First-principles data

InP | DFT-LDA | D_calc 4.906 g/cm3 | mean NN distance 2.521 angstrom | unit-cell edge length a 5.823 angstrom | mean bond length between the In site and its 4 nearest neighbours 2.521 angstrom [measured: density = 4.78 g/cm³ (single crystal, 298 K), a = 5.867 Å (zincblende, 298 K)]
Al3InN4 (space group Pm-3m), -2% uniaxial strain along [110] | DFT-LDA | D_calc 5.615 g/cm3 | mean NN distance 2.090 angstrom | minimum first-shell distance around In 2.090 angstrom | distance from In to its farthest first-shell neighbor 2.130 angstrom | mean transverse strain ε_trans 0.412 %
bct C (space group I4/mmm) | GGA-PBEsol | D_calc 3.364 g/cm3 | mean NN distance 1.516 angstrom | unit-cell edge length a 4.356 angstrom | c-axis length 2.499 angstrom | mean bond length between the C site and its 4 nearest neighbours 1.544 angstrom [measured: C (fcc): density = 3.515 g/cm³]
HfCr4C5 (space group R-3m) | GGA-PBEsol | D_calc 8.204 g/cm3 | mean NN distance 2.057 angstrom | unit-cell edge length a 2.972 angstrom | c-axis length 35.45 angstrom | mean bond length between the Cr site and its 6 nearest neighbours 2.050 angstrom
ordered MoSe1.5Te0.5 (space group P3m1) | PBE+D3(BJ) | D_calc 7.417 g/cm3 | mean NN distance 2.562 angstrom | unit-cell edge length a 3.331 angstrom | c-axis length 12.96 angstrom | mean bond length between the Mo site and its 6 nearest neighbours 2.577 angstrom
monoclinic InSe (space group C2/m) | PBE+D3(BJ) | D_calc 6.210 g/cm3 | mean NN distance 2.689 angstrom | unit-cell edge length a 11.89 angstrom | cell parameter along the b axis 4.139 angstrom | c-axis length 4.506 angstrom | lattice angle β of the conventional cell 110.8 ° [measured: InSe (phase not stated): density = 5560 kg/m³]
CdBeSeTe (space group P3m1) | GGA-PBE | D_calc 5.222 g/cm3 | mean NN distance 2.468 angstrom | unit-cell edge length a 4.147 angstrom | c-axis length 14.01 angstrom | mean bond length between the Be site and its 4 nearest neighbours 2.460 angstrom
LuZnTlC2 (space group P-4m2) | GGA-PBE | D_calc 8.468 g/cm3 | mean NN distance 2.365 angstrom | unit-cell edge length a 4.056 angstrom | c-axis length 5.588 angstrom | mean bond length between the Lu site and its 4 nearest neighbours 2.289 angstrom
B2 NbRu | GGA-PBEsol | D_calc 10.44 g/cm3 | mean NN distance 2.716 angstrom | unit-cell edge length a 3.137 angstrom | mean bond length between the Nb site and its 8 nearest neighbours 2.716 angstrom [measured: a = 3.176 Å (β austenite, B2, high-temperature phase)]
TiMoSSe3 (space group P3m1) | PBE+D3(BJ) | D_calc 5.825 g/cm3 | mean NN distance 2.497 angstrom | unit-cell edge length a 3.316 angstrom | c-axis length 12.36 angstrom | mean bond length between the Ti site and its 6 nearest neighbours 2.529 angstrom
Ti2Nb3CrN6 (space group Cm) | GGA-PBE | D_calc 6.987 g/cm3 | mean NN distance 2.113 angstrom | unit-cell edge length a 9.682 angstrom | cell parameter along the b axis 4.335 angstrom | c-axis length 6.089 angstrom | lattice angle β of the conventional cell 108.3 °
ordered Ga0.5In0.5N (space group Cm) | DFT-LDA | D_calc 6.779 g/cm3 | mean NN distance 1.981 angstrom | unit-cell edge length a 10.83 angstrom | cell parameter along the b axis 6.658 angstrom | c-axis length 7.906 angstrom | lattice angle β of the conventional cell 133.0 °
Sr2BiTaO6 (space group Pmm2) | GGA-PBEsol | D_calc 6.590 g/cm3 | mean NN distance 2.089 angstrom | unit-cell edge length a 3.969 angstrom | cell parameter along the b axis 7.799 angstrom | c-axis length 5.383 angstrom | mean bond length between the Sr site and its 8 nearest neighbours 2.763 angstrom
C15 RbBi2 | r²SCAN | D_calc 7.453 g/cm3 | mean NN distance 3.606 angstrom | unit-cell edge length a 9.645 angstrom | mean bond length between the Rb site and its 16 nearest neighbours 4.043 angstrom [measured: a = 9.601 Å (C15 Cu2Mg type)]
GaScO3 (space group R3m) | GGA-PBEsol | D_calc 4.670 g/cm3 | mean NN distance 2.025 angstrom | unit-cell edge length a 3.300 angstrom | c-axis length 18.40 angstrom | mean bond length between the Ga site and its 6 nearest neighbours 2.119 angstrom
NiPdGe (space group P4/nmm) | r²SCAN | D_calc 9.742 g/cm3 | mean NN distance 2.393 angstrom | unit-cell edge length a 3.610 angstrom | c-axis length 6.220 angstrom | mean bond length between the Ni site and its 12 nearest neighbours 2.596 angstrom [measured: density = 9.74 g/cm³ (PbFCl type, X-ray density, X-ray diffraction), a = 3.595, c = 6.272 Å (PbFCl type, X-ray diffraction)]